First-principles data

CuPt5(110) surface [P4/mmm, tetragonal], 5.8 Å film; HSE06 (remark: doubtful: it includes the strain energy of another functional's geometry); surface formation energy: 1.98 J m⁻²
TiV2 [P63/mmc], (10-10) surface, 13.0 Å film; LDA (remark: doubtful: it includes the strain energy of another functional's geometry); surface formation energy: 2.34 J m⁻²
Nb2O2F3 [C2/c], (001) surface, 13.4 Å film; SOGGA (remark: doubtful: it includes the strain energy of another functional's geometry); surface formation energy: 0.97 J m⁻²
Au2PtMg3(101) surface [P4/mmm, tetragonal], 6.0 Å film; r²SCAN+SOC (remark: doubtful: it includes the strain energy of another functional's geometry); surface formation energy: 1.25 J m⁻²